Calculated properties

| Crystal | Space group | Case | Theory | Remark | Result |
|---|---|---|---|---|---|
| hexagonal C1 F1 O3 Rb1 Sr1 | P-6m2 | - | r2SCAN | - | static permittivity 6.9 |
| tetragonal Ca1 Gd2 In1 S1 | P4/mmm | - | HSE06 | not the ground state | transverse speed of sound in a polycrystal 2.439 km/s; elastic Debye temperature 262.0 K |
| rhombohedral caesium dichlorobromide | R-3m | - | RPA@r²SCAN | - | energy of formation -1.30 eV/atom |
| trigonal Br1 Cl2 Rb3 | P-3m1 | - | r²SCAN0 | - | calculated band gap 6.61 eV |
| monoclinic Ge1 Si2 Zr2 | C2/c | - | revTPSS | - | calculated band gap 0.00 eV |
| HfRuIrAl | F-43m | -1% uniaxial strain along [111] | HSEsol | - | calculated smallest direct gap 0.590 eV; energy relative to the unstrained cell 1.806 meV/atom; uniaxial stress, positive in tension -3.856 GPa |
| monoclinic Ge1 Sb1 Te3 | P2_1/m | under 0.5 GPa pressure | rVV10 | doubtful | density of states within about 0.2 eV of the Fermi level 0.640 states/eV per atom |
| hexagonal In1 K1 O2 | P6_3/mmc | - | LDA | - | bulk modulus 107 GPa |
| YZn2Ge | P4/mmm | - | SCAN+rVV10 | - | calculated band gap 0.00 eV |
| hexagonal Al3 Ga2 Ni1 Sc3 | P-62m | - | r2SCAN | - | lattice constant a 6.618 Å; lattice constant c 4.032 Å; density 4.494 g/cm³; mean distance to the nearest neighbour 2.615 Å |
| trigonal Ag2 La1 Si2 Sr1 | P-3m1 | keeping the SrLaAg2Ge2 lattice | r2SCAN | - | calculated band gap 0.00 eV |
| trigonal Os1 Pt2 | P-3m1 | - | HSE06 | - | calculated band gap 0.00 eV |
| trigonal Al1 As2 In5 P4 | P3m1 | - | PET-OMat-S (machine-learned potential) | - | volume 26.5 Å³/atom |
| tetragonal Cs1 Mg1 Na1 Se2 | I-4m2 | - | PBEsol | - | mean electron mass 0.22 m_e |
| tetragonal Na3 Se4 Ta1 | I-42m | under 1.5 GPa pressure | PBEsol | - | mean electronic relative permittivity 4.040; long-wavelength refractive index (mean over directions) 2.010; birefringence (extraordinary less ordinary index) -0.018 |
| monoclinic Ag1 Cu1 Ga2 S3 Te1 | Cm | - | r2SCAN | doubtful | hole mass (harmonic mean over directions) 0.373 m_e |
| HfTiAl2 | P4/mmm | - | r2SCAN | without LO-TO splitting | top optical phonon 317 cm-1 |
| orthorhombic La2 Li3 Mg1 Pd4 | C222 | - | PBEsol | - | bulk modulus 59 GPa |
| rhombohedral Nb1 P2 Sc1 | R-3m | keeping the ScZrP2 lattice | r2SCAN | - | lowest optical phonon at the zone centre (negative if imaginary) 127.4 cm⁻¹ |
| tetragonal Cu1 Pd2 V1 | P4/mmm | - | SevenNet-l3i5 (machine-learned potential) | - | volume 14.0 Å³/atom |
| ZnAl2SnAs4 | I-42m | - | PBEsol | - | mean electron mass 0.06 m_e |
| cubic Au1 Bi1 Sn1 | F-43m | - | RPA@r²SCAN | - | energy of formation 0.02 eV/atom |
| TaRhPtPd | I-4m2 | - | r2SCAN | - | phonon-limited resistivity at 300 K 15.5 μΩ cm |
| rhombohedral Mg2 Se5 Zn3 | R3m | keeping the Mg2Zn3S5 lattice | r2SCAN | without LO-TO splitting | top optical phonon 398 cm-1 |